Simulation summary

Crystal; Symmetry; System; Method; Remark; Calculated band gap [eV]; measured
F6 K3 Zn1; P-1; -; vdW-DF3-opt1; -; 0.00; -
Mg2CdZnSe4; Amm2; -; r²SCAN+D3(BJ)-ATM; -; 2.11; -
Na2 Pt1 Se2; Cmc21; -; evGW@r²SCAN; -; 2.31; -
As1 B3 N2; I-4m2; uniaxial strain ∥ [001]: -2.4%; LDA; -; 0.90; -
BaCd4La; F-43m; on the lattice of BaMg4La; BEEF-vdW; -; 0.00; -
Al5 Si1; Cmmm; -; SG4; -; 0.00; -
Al1 B1 N2; P-4m2; -; DD-RSH-CAM; -; 4.77; -
sodium digermanate (Na2Ge2O5); C2/m; at the lattice parameters of Na2Ti2O5; LDA+U; -; 0.59; -
cesium hydride (CsH); P63/mmc; -; RS-DDH; -; 4.36; CsH (Fm-3m): band gap 4.4 eV (at zero pressure)
F6 Ga1 Pb1 Tl1; P3; -; LDA; doubtful: it relaxed to a cell whose proportions differ from the given one's by over 8%; 3.54; -
Ca2 Cu3 Si1; R-3m; -; HSE; -; 0.00; -
stannite-type Cu2HgSnTe4; -; -; r²SCAN0; -; 1.27; -
Bi1 K1 Sr1; F-43m; -; rSCAN; -; 1.13; -
boron monoselenide (BSe); R-3m; -; HSE06+D3(BJ); -; 2.46; -
Cu1 Ni4 Ti1; F-43m; at the lattice parameters of ScNi4Cu; GGA-PBEsol; -; 0.00; -
Ag1 Ba1 In2; R3m; -; r²SCAN+SOC; -; 0.00; -